Computed values

compound  symmetry  system  functional  remark  E_strain [meV atom⁻¹]  longitudinal stress in uniaxial tension (+) or compression (−) [GPa]
platinum disulphide  P-3m1  ε_[11-20] = -0.5%, uniaxial  MACE-MPA-0+D3(BJ) (machine-learned potential)  doubtful: it relaxed to a cell whose proportions differ from the given one's by over 8%  0.183  -0.638